Calculated properties

compound  symmetry  functional  remark  E_form [eV atom⁻¹]
AgCu3  P4/mmm  r2SCAN+SOC  doubtful: it includes the strain energy of another functional's geometry  0.08
CaSb  P63/mmc  PET-OMat-S (machine-learned potential)  -  -0.88